We ran HSE06 hybrid DFT on YCu2As2 (P-3m1) and found that its V/N is 18.8 Å³ per atom.

When CaLiZrIn (F-43m) is calculated with DFT-LDA, the average DOS within approximately ±0.2 eV of the Fermi level is 0.858 states/eV per atom and the mean Fermi speed is 2.143 10⁵ m/s.

When Be2PbZnTe4 (P3m1) is calculated with MGGAC, the hole conductivity effective mass (directional harmonic mean) is 0.471 mₑ.

When Ca6S5Se (C2/m) (at 8 GPa) is calculated with r2SCAN meta-GGA, the V/N is 21.2 Å³ per atom.

When ordered In0.75Ga0.25 (Pm-3m) is calculated with DFT (PBEsol), the compression modulus is 48 GPa.

When Tl2SbBi (I-42d) is calculated with r2SCAN meta-GGA, the mass density is 7.809 g/cm^3, the mean nearest-neighbour (NN) spacing is 2.927 Å, the lattice constant a is 6.804 Å, the lattice parameter c is 13.59 Å and the ⟨d_NN⟩ (Tl site, 4-fold coordination) is 2.945 Å.

We ran TM on Pd2PtTe3Se3 (R3) and found that its theoretical band gap E_g is 0.00 eV.

When Mo2RuIr5Al4 (I4/mmm) (+1.6% [100] uniaxial strain) is calculated with r2SCAN meta-GGA, the V/N is 13.9 Å³ per atom.

We ran DFT (PBEsol) on Ta2CB (P-3m1) (constrained to the Ta2CN lattice) and found that its theoretical band gap E_g is 0.00 eV.

We ran SevenNet-l3i5 (machine-learned potential) on Sc2Ni2Si (Immm) and found that its minimum optical phonon frequency ω_min at the Γ point (imaginary modes negative) is 128.3 cm⁻¹.

When As3P (P-1) is calculated with DFT-LDA (remark: without LO-TO splitting), the highest Γ-point phonon frequency is 327 cm⁻¹.

When Al2Si2S5O (Cm) is calculated with DFT (PBEsol) (remark: doubtful), the hole conductivity effective mass (directional harmonic mean) is 0.572 mₑ.

We ran DFT-LDA on MgScIrSi (F-43m) and found that its hole conductivity effective mass (directional harmonic mean) is 0.496 mₑ.

When Ta2TiSi2C5 (P3m1) ((11-20)-plane biaxial strain: -3%) is calculated with HSE06 hybrid DFT, the V/N is 11.9 Å³ per atom.

When ordered Cs2Mo0.5W0.5O2S2 (C2) is calculated with DFT (PBEsol), the compression modulus is 13 GPa.

We ran DFT (PBEsol) on LaRhAsO (P4/nmm) and found that its room-temperature resistivity is 58.9 μΩ cm.

When TiPt2S2Se4 (P3m1) is calculated with rVV10, the average DOS within approximately ±0.2 eV of the Fermi level is 0.312 states/eV per atom, the modulus of rigidity (Hill average) is 26.12 GPa, the E_VRH is 66.07 GPa, the C11 is 137.8 GPa, the C12 is 44.94 GPa and the C13 is 26.39 GPa.

We ran MS-B86bl on Sc2CuAgSe4 (Cm) (at 3 GPa) and found that its theoretical band gap E_g is 1.01 eV.

We ran PET-OMAD-S (machine-learned potential) on W2MoPt (P4/mmm) and found that its minimum optical phonon frequency ω_min at the Γ point (imaginary modes negative) is 122.5 cm⁻¹.

We ran PET-MAD-S 1.6 (machine-learned potential) on GeSi11 (P3m1) and found that its C44 is 45.65 GPa, its Poisson's ratio ν_H in the Hill approximation is 0.237, its Vickers hardness (empirical model) is 8.282 GPa, its longitudinal sound speed in the polycrystalline material is 7.844 km s⁻¹, its polycrystalline transverse sound velocity is 4.603 km s⁻¹ and its Debye temperature from elastic wave velocities is 556.0 K.

When Ca2BiSb2 (Immm) ((100)-plane biaxial strain: +2.4%) is calculated with r2SCAN meta-GGA (remark: without LO-TO splitting), the highest Γ-point phonon frequency is 172 cm⁻¹.

When Cu2MgGeTe4 (I-4) is calculated with DFT (PBEsol), the V/N is 27.9 Å³ per atom.

When NbPtSi2 (P4/nmm) is calculated with DFT (PBEsol), the compression modulus is 186 GPa.

When La2ZnNiSb2 (P-6m2) is calculated with DFT (PBEsol), the formation energy per atom is -0.79 eV per atom.

We ran HSE06 hybrid DFT on Cu2MgSiS3Te (Cm) and found that its theoretical smallest direct gap is 2.260 eV.

We ran r2SCAN meta-GGA on CsNaCrCl6 (P312) and found that its V/N is 32.8 Å³ per atom.

We ran DD-RSH-CAM on Mg2CdZnTe4 (Cm) and found that its theoretical band gap E_g is 2.75 eV.

When BaAgI3 (C2/m) is calculated with r2SCAN+D4, the m_e* is 0.39 mₑ.

We ran PET-OMat-S (machine-learned potential) on ordered Sc0.5Al0.5N (P4/mmm) and found that its V/N is 10.2 Å³ per atom.

We ran DFT-LDA on MgPtIn (F-43m) (remark: without LO-TO splitting) and found that its highest Γ-point phonon frequency is 239 cm⁻¹.

We ran DFT (PBEsol) on Pt5Rh (P4/mmm) and found that its formation energy per atom is -0.01 eV per atom.

When Mg2GeSe4 (I-42m) is calculated with r2SCAN meta-GGA, the m_e* is 0.74 mₑ.